{"compound": "amorphous Al2O3 with 7.2 F per nm²", "system": "surface F atom (bonded to Al; 0.3 Å above the adsorbate-free surface's top heavy atom) beside intact adsorbed NH3, coverage 0.90 per nm²", "method": "HSE06 ΔSCF on r2SCAN+rVV10 geometries", "remark": "its lab check passed, but had no case like this; one small patch, and a learned potential made the glass; the surface is metastable, as it has a lower form; a bond of the surface opens", "F 1s core-level binding energy (CLBE, from the surface's pre-adsorption vacuum level, aligned to one measured peak) [eV]": 691.37}
{"compound": "clean β-Si₃N₄(0001) surface", "system": "F atom (bonded to Si of the surface; one of 2 alike) of reacted WF6 (split into F4W (on N and Si) and 2 × F (on Si)), coverage = 0.67/nm2", "method": "HSE06 ΔSCF on r2SCAN+rVV10 geometries", "remark": "its lab check passed, but had no case like this; the surface is metastable, as it has a lower form; other products may be lower", "F 1s core-level binding energy (CLBE, from the surface's pre-adsorption vacuum level, aligned to one measured peak) [eV]": 691.62}
{"compound": "hydrogen-terminated silicon (111) with one hydrogen atom on each outermost silicon atom", "system": "F atom (bonded to Si of the surface; one of 2 alike) of reacted ClF3 (split into ClF (with no bond to the surface) and 2 × F (on Si)), coverage = 0.87/nm2", "method": "r2SCAN ΔSCF on r2SCAN+rVV10 geometries", "remark": "other products may be lower", "F 1s core-level binding energy (CLBE, from the surface's pre-adsorption vacuum level, aligned to one measured peak) [eV]": 690.12}
{"compound": "Ru(0001), with a quarter layer of O in hcp hollows (2×2)", "system": "F atom (bonded to Ru of the surface) of reacted NF3 (split into FN (on Ru) and 2 × F (on Ru)), coverage 0.99 per nm²", "method": "PBEsol ΔSCF on r2SCAN+rVV10 geometries", "remark": "its lab check passed, but had no case like this; other products may be lower", "binding energy of the F 1s photoemission line (zero at the Fermi level, calibrated using one measured line) [eV]": 682.14}
{"compound": "clean monoclinic HfO₂(1̄11) slab", "system": "F atom (in C5HF6O2; bonded to C; F-C 1.34 Å; one of 3 alike) of reacted hexafluoroacetylacetone (enol) (split into C5HF6O2 (on Hf) and H (on O)), coverage = 0.76/nm2", "method": "r2SCAN ΔSCF on r2SCAN+rVV10 geometries", "remark": "its lab check passed, but had no case like this; other products may be lower", "F 1s core-level binding energy (CLBE, from the surface's pre-adsorption vacuum level, aligned to one measured peak) [eV]": 693.50}
{"compound": "(0001) face of low quartz (α-SiO₂), terminated by geminal silanols at 9.7 per nm²", "system": "F atom (bonded to Si of the surface) of reacted F2 (split into FHO (with OH from the slab, with no bond to the surface) and F (on Si)), coverage = 0.70/nm2", "method": "HSE06 ΔSCF on r2SCAN+rVV10 geometries", "remark": "its lab check passed, but had no case like this; other products may be lower", "F 1s core-level binding energy (CLBE, from the surface's pre-adsorption vacuum level, aligned to one measured peak) [eV]": 692.57}